Task: estimate the DFT (LDA) result for Sb$_{2}$RuCoO$_{6}$ in P4mm (at 1 GPa) (remark: doubtful: it relaxed to a cell whose proportions differ from the given one's by over 8%).
Answer: electronic density of states near the Fermi level (within about 0.2 eV) 0.548 states/eV per atom and maximum site-projected spin moment 0.001 μ_B

Q: What does DFT (r2SCAN) give for niobium(IV) oxide in P4$_{2}$/mnm (constrained to the TiO$_{2}$ lattice)?
A: The electronic density of states near the Fermi level (within about 0.2 eV) is 0.582 states/eV per atom.

Q: What does DFT-PBEsol give for CuY$_{2}$O$_{4}$ in I4/mmm (at 4 GPa) (remark: doubtful)?
A: The electronic density of states near the Fermi level (within about 0.2 eV) is 0.095 states/eV per atom.

Q: What does DFT (r2SCAN) give for Ag in Fm-3m?
A: The electronic density of states near the Fermi level (within about 0.2 eV) is 0.258 states/eV per atom, the mean Fermi speed is 14.71 10⁵ m/s, the shear modulus (VRH average) is 29.94 GPa, the polycrystalline Young's modulus (Hill) is 82.02 GPa, the C11 is 126.0 GPa and the C12 is 94.24 GPa.
In experiments on Ag (Fm-3m), the shear modulus is 27 GPa, the Young's modulus is 76 GPa (fcc, 293 K), the C11 is 124 GPa (A1, single crystal, 298 K, adiabatic) and the C12 is 91.5 GPa (single crystal, 293 K, ultrasonic).

Task: estimate the DFT-PBEsol result for 1T-titanium(IV) selenide in P$\bar{3}$m1 (biaxial ε$_{∥}$ = -1.6%, (0001) plane).
Answer: electronic density of states near the Fermi level (within about 0.2 eV) 0.324 states/eV per atom and mean Fermi speed 4.219 10⁵ m/s

Q: What does r²SCAN+D3(BJ) give for In2Sb2SeTe5 in Pm (remark: doubtful)?
A: The electronic density of states near the Fermi level (within about 0.2 eV) is 0.074 states/eV per atom.

Q: What does optB88-vdW give for NbW in Cmmm (+0.75% uniaxial strain along [010])?
A: The electronic density of states near the Fermi level (within about 0.2 eV) is 0.615 states/eV per atom, the mean Fermi speed is 7.684 10⁵ m/s, the strain energy per atom is 0.590 meV/atom and the stress along the uniaxial loading direction (positive for tension) is 1.367 GPa.

Task: estimate the DFT (r2SCAN) result for B2 RuV.
Answer: electronic density of states near the Fermi level (within about 0.2 eV) 1.545 states/eV per atom, mean Fermi speed 3.133 10⁵ m/s, shear modulus (VRH average) 82.89 GPa, polycrystalline Young's modulus (Hill) 225.2 GPa, C11 347.3 GPa and C12 224.0 GPa

Q: What does DFT-PBE give for Zn$_{2}$PtPd in P4/mmm?
A: The electronic density of states near the Fermi level (within about 0.2 eV) is 0.318 states/eV per atom and the mean Fermi speed is 7.974 10⁵ m/s.

Q: What does DFT (LDA) give for GeGa$_{2}$Te$_{4}$ in R$\bar{3}$m ((0001)-plane biaxial strain: +2.4%, cell clamped out of plane)?
A: The electronic density of states near the Fermi level (within about 0.2 eV) is 0.383 states/eV per atom and the direction-averaged in-plane stress σ$_{ip}$ (positive for tension) is 2.602 GPa.

Task: estimate the GFN1-xTB (tight binding) result for Si$_{2}$CGe in Pmn2$_{1}$ (biaxial ε$_{∥}$ = -2.25%, (001) plane).
Answer: electronic density of states near the Fermi level (within about 0.2 eV) 0.082 states/eV per atom, strain energy per atom 9.759 meV/atom and direction-averaged in-plane stress σ$_{ip}$ (positive for tension) -4.368 GPa

Q: What does DFT (r2SCAN) give for Sn2ZnTe3 in P-3m1 (remark: doubtful)?
A: The electronic density of states near the Fermi level (within about 0.2 eV) is 0.166 states/eV per atom.

Task: estimate the DFT-PBEsol result for PtRu in R$\bar{3}$m (biaxial ε$_{∥}$ = +0.5%, (0001) plane).
Answer: electronic density of states near the Fermi level (within about 0.2 eV) 1.379 states/eV per atom, mean Fermi speed 4.460 10⁵ m/s, strain energy per atom 1.227 meV/atom and direction-averaged in-plane stress σ$_{ip}$ (positive for tension) 3.150 GPa

Q: What does DFT-PBEsol give for a two-dimensional (2D) nanosheet of MoVSeTe$_{3}$?
A: The electronic density of states near the Fermi level (within about 0.2 eV) is 0.557 states/eV per atom, the spin polarization around the Fermi energy is -26.14 % and the maximum site-projected spin moment is 0.650 μ_B.

Q: What does DFT-PBEsol give for AgNi in P$\bar{6}$m2 (remark: doubtful)?
A: The electronic density of states near the Fermi level (within about 0.2 eV) is 0.994 states/eV per atom and the spin polarization around the Fermi energy is -47.92 %.

Task: estimate the DFT (r2SCAN) result for NiNbSi in F$\bar{4}$3m (biaxial ε$_{∥}$ = -2.25%, (111) plane).
Answer: electronic density of states near the Fermi level (within about 0.2 eV) 0.816 states/eV per atom and mean Fermi speed 3.446 10⁵ m/s

Task: estimate the DFT-PBEsol result for Sn$_{2}$ZnNa$_{6}$ in C2/m.
Answer: electronic density of states near the Fermi level (within about 0.2 eV) 0.114 states/eV per atom

Task: estimate the DFT-PBEsol result for SnNi$_{2}$Mo in Fm$\bar{3}$m (biaxial ε$_{∥}$ = +1%, (001) plane).
Answer: electronic density of states near the Fermi level (within about 0.2 eV) 1.098 states/eV per atom, mean Fermi speed 2.301 10⁵ m/s, spin polarization around the Fermi energy 33.02 %, maximum site-projected spin moment 0.737 μ_B, strain energy per atom -0.514 meV/atom and direction-averaged in-plane stress σ$_{ip}$ (positive for tension) -0.464 GPa

Q: What does LDA (VWN) give for NbCo3 in Pm-3m (on the lattice of NbRu3)?
A: The electronic density of states near the Fermi level (within about 0.2 eV) is 1.081 states/eV per atom, the mean Fermi speed is 2.074 10⁵ m/s, the spin polarization around the Fermi energy is -77.26 % and the maximum site-projected spin moment is 0.769 μ_B.

Q: What does DFT-PBEsol give for Ni$_{3}$RuGe$_{4}$ in Pm (+3.6% [001] uniaxial strain, lateral dimensions fixed)?
A: The electronic density of states near the Fermi level (within about 0.2 eV) is 0.299 states/eV per atom, the strain energy per atom is 12.43 meV/atom and the stress along the uniaxial loading direction (positive for tension) is 8.095 GPa.

Task: estimate the vdW-DF-cx result for Au$_{2}$InSb in P$\bar{6}$m2.
Answer: electronic density of states near the Fermi level (within about 0.2 eV) 0.344 states/eV per atom and mean Fermi speed 9.694 10⁵ m/s

Q: What does PW91 give for Sn$_{2}$AgLi in P$\bar{3}$m1?
A: The electronic density of states near the Fermi level (within about 0.2 eV) is 0.387 states/eV per atom and the mean Fermi speed is 9.295 10⁵ m/s.

Q: What does DFT-PBEsol give for Nb$_{5}$C$_{2}$N$_{3}$ in R$\bar{3}$m (biaxial ε$_{∥}$ = -1.2%, (0001) plane)?
A: The electronic density of states near the Fermi level (within about 0.2 eV) is 0.424 states/eV per atom, the strain energy per atom is 4.987 meV/atom and the direction-averaged in-plane stress σ$_{ip}$ (positive for tension) is -6.326 GPa.

Task: estimate the DFT-PBE result for Cr$_{3}$HfN$_{4}$ in Pm$\bar{3}$m (remark: not the ground state).
Answer: electronic density of states near the Fermi level (within about 0.2 eV) 0.366 states/eV per atom, spin polarization around the Fermi energy 34.98 % and maximum site-projected spin moment 2.528 μ_B